First-principles data

We ran r2SCAN+rVV10 on Sr4LaY3Te8 (R-3m) and found that its nearest neighbours (Y–Te) is 3.13 Å, its nearest neighbours (La–Te) is 3.20 Å and its nearest neighbours (Sr–Te) is 3.22 Å.

We ran r²SCAN on BaAl2Sn2 (P4/nmm) and found that its nearest neighbours (Al–Sn) is 2.76 Å and its nearest neighbours (Ba–Sn) is 3.68 Å.

When Sr4MgTi3O12 (Im-3m) is calculated with r²SCAN, the nearest neighbours (Ti–O) is 1.90 Å, the nearest neighbours (Mg–O) is 2.03 Å and the nearest neighbours (Sr–O) is 2.78 Å.

When La2Pd3AuP4 (P-4m2) is calculated with r²SCAN, the nearest neighbours (Pd–P) is 2.42 Å, the nearest neighbours (Au–P) is 2.57 Å and the nearest neighbours (La–P) is 3.20 Å.

When HgTcO4F (C2/m) is calculated with r2SCAN+rVV10, the nearest neighbours (Tc–O) is 1.69 Å and the nearest neighbours (Hg–F) is 2.09 Å.

When Ba2MnRhO6 (Fm-3m) is calculated with r2SCAN+U, the nearest neighbours (Mn–O) is 1.99 Å, the nearest neighbours (Rh–O) is 2.00 Å and the nearest neighbours (Ba–O) is 2.82 Å.

When Ba2Sc2O5 (Pnma) is calculated with r²SCAN, the nearest neighbours (Sc–O) is 1.97 Å and the nearest neighbours (Ba–O) is 2.68 Å.

When Sc6CO3N2 (C2/m) is calculated with r²SCAN, the nearest neighbours (Sc–C) is 2.22 Å, the nearest neighbours (Sc–N) is 2.22 Å and the nearest neighbours (Sc–O) is 2.28 Å.

When K2MgI4 (P2_1/m) is calculated with r2SCAN+rVV10, the nearest neighbours (Mg–I) is 2.71 Å and the nearest neighbours (K–I) is 3.49 Å.

When Hf3Ru3SiP2 (P-62m) is calculated with r²SCAN, the nearest neighbours (Ru–P) is 2.47 Å, the nearest neighbours (Ru–Si) is 2.47 Å and the nearest neighbours (Hf–P) is 2.70 Å.

When PtAgAu6 (P4/mmm) is calculated with r²SCAN, the nearest neighbours (Au–Au) is 2.86 Å, the nearest neighbours (Ag–Au) is 2.88 Å and the nearest neighbours (Pt–Au) is 2.88 Å.

We ran r2SCAN+rVV10 on Tl2Se (P-3m1) and found that its nearest neighbours (Tl–Se) is 3.03 Å.

When CN3SO2F3 (P2_1/c) is calculated with r2SCAN+rVV10, the nearest neighbours (N–N) is 1.12 Å, the nearest neighbours (C–F) is 1.32 Å and the nearest neighbours (S–O) is 1.42 Å.

We ran r2SCAN+rVV10 on KVS2 (C2/c) and found that its nearest neighbours (V–S) is 2.23 Å and its nearest neighbours (K–S) is 3.34 Å.

When Al8Ta6O27F (P1) is calculated with r²SCAN, the nearest neighbours (Al–O) is 1.82 Å, the nearest neighbours (Ta–O) is 1.90 Å and the nearest neighbours (Al–F) is 1.96 Å.

We ran r²SCAN on SrPt12B6 (R-3m) and found that its nearest neighbours (Pt–B) is 2.11 Å and its nearest neighbours (Sr–B) is 3.48 Å.